Simulation summary

compound; case; theory; result
α-cristobalite SiO2(101) slab with a surface concentration of 4.9 F atoms per nm²; ligand transfer F* + Si(CH3)4 → CH3* + SiF(CH3)3, which hands CH3 to a top Si atom (originally bonded to 3 O and 1 F), lateral cell area of 1.63 nm²; r2SCAN+rVV10; "C-Si separation at the saddle point (bond formed in the reaction) 1.98 angstrom; Si-F separation at the saddle point (bond formed in the reaction) 2.19 angstrom; r(Si-C) at the TS, bond broken 2.23 angstrom; r(F-Si) at the TS, bond broken 1.75 angstrom; ω_imag at the TS, lower bound on its absolute value 181 cm⁻¹"
H-precovered 4H-SiC(000-1) surface with bilayer steps, bare only where the reaction needs open sites; "reaction C2H4(g) → C2H4* (addition to dangling bonds; one C atom bonds to each site) at an atom of a step's edge and a top atom bonded to it (bare Si and bare C), 2.62 nm² slab cell"; r2SCAN+rVV10; "d(C–Si) at the TS (bond formed) 2.46 angstrom; TS distance between the two C atoms that become bonded 2.77 angstrom; νi(TS), lower bound 158 cm⁻¹"